Zinc incorporated on the bismuth sublattice (site 3 of 4) in bismuth tantalum oxide (Bi4Ta2O11) (P-1, No. 2) (sublattice concentration 1/8) was studied in MACE-MPA-0 (machine-learned potential), where its substitution energy E_sub equals 0.86 eV.
Selenium incorporated on the iodine sublattice in a sheet of RhClI2 (sublattice concentration 1/16) was studied in GGA-PBEsol, where its substitution energy E_sub equals 0.79 eV.
Sulfur incorporated on the selenium sublattice (5-fold site) in palladium selenide (Pd3Se4) (P-1, No. 2) (sublattice concentration 1/20) was studied in HSE (remark: doubtful: it includes the strain energy of another functional's geometry), where its substitution energy E_sub equals 0.31 eV.
Within PET-OMat-S (machine-learned potential), Se substituting for As in RbNaPtAs2 (Cmcm) (1 in 16) is found to have a substitution energy E_sub of -0.42 eV.
Within WC, boron incorporated on the carbon sublattice (next to 5 Ti and 1 Zr) in TiZrCN (P4mm, No. 99) (sublattice concentration 1/8) (remark: doubtful: it includes the strain energy of another functional's geometry) is found to have a substitution energy E_sub of 0.82 eV.
Potassium incorporated on the strontium sublattice in SrMg6Ag2 intermetallic (P4/mmm, No. 123) (sublattice concentration 1/4) was studied in LAK (remark: doubtful: it includes the strain energy of another functional's geometry), where its substitution energy E_sub equals 1.10 eV.
Potassium incorporated on the sodium sublattice in cesium sodium lithium arsenide (Cs2NaLi3As2) (Pm, No. 6) (sublattice concentration 1/4) was studied in HSE, where its substitution energy E_sub equals 0.50 eV.
Within vdW-DF3-opt2, copper incorporated on the gallium sublattice in hexagonal InGaO3 (sublattice concentration 1/6) is found to have a substitution energy E_sub of 3.97 eV.
Within MACE-MPA-0 (machine-learned potential), N substituting for O (site 1 of 3) in HfAsO4F (C2/m) (1 in 16) is found to have a substitution energy E_sub of 4.17 eV.
Scandium incorporated on the barium sublattice in barium calcium oxide (BaCaO2) (Pnma, No. 62) (sublattice concentration 1/8) was studied in PET-OMat-S+D3(BJ) (machine-learned potential), where its substitution energy E_sub equals -0.09 eV.
Within r²SCAN, aluminum incorporated on the magnesium sublattice in magnesium lead selenide (MgPbSe2) (R3m, No. 160) (sublattice concentration 1/7) is found to have a substitution energy E_sub of 1.57 eV.
Gallium incorporated on the antimony sublattice in magnesium palladium antimonide (Mg3Pd4Sb) (R-3m, No. 166) (sublattice concentration 1/4) was studied in GGA-PBEsol, where its substitution energy E_sub equals -0.26 eV.
Silicon incorporated on the gallium sublattice (site 2 of 2) in Ga2Al3BAs6 (Pm, No. 6) (sublattice concentration 1/4) was studied in HSE (remark: doubtful: it includes the strain energy of another functional's geometry), where its substitution energy E_sub equals 1.73 eV.
Within vdW-DF3-opt2, titanium incorporated on the hafnium sublattice in HfZrV4 intermetallic (F-43m, No. 216) (sublattice concentration 1/4) is found to have a substitution energy E_sub of 0.22 eV.
Within WC, lanthanum incorporated on the titanium sublattice in rocksalt TiN (sublattice concentration 1/27) (remark: doubtful: it includes the strain energy of another functional's geometry) is found to have a substitution energy E_sub of 4.68 eV.
Within r²SCAN, sulfur incorporated on the arsenic sublattice (site 1 of 2) in In3PAsSb (Pm, No. 6) (sublattice concentration 1/4) (remark: doubtful) is found to have a substitution energy E_sub of 0.02 eV.